Computed values

When PtO2 (Pnma) is calculated with r2SCAN, the crystal density is 10.68 g cm⁻³, the formation energy ΔEcp relative to the most competing phases is 41 meV per atom and the cohesive energy is 4.37 eV atom⁻¹. In experiments on PtO2 (P-3m1), the density is 10.2 g/cm³.

When RuScSi (P-62m) is calculated with r²SCAN+rVV10, the cell volume per atom is 15.2 Å^3/atom.

When Pb3La4 (I-43d) is calculated with a learned potential, quasi-harmonic to first order, on a structure that the potential relaxed and DFT didn't, the MLIP-predicted c-axis CTE at 300 K is 11.0 10⁻⁶/K.

We ran r2SCAN on Zr2AsN (P6_3/mmc) and found that its ρ(300 K) for 8 nm × 8 nm wire from r2SCAN is 50.7 uOhm cm.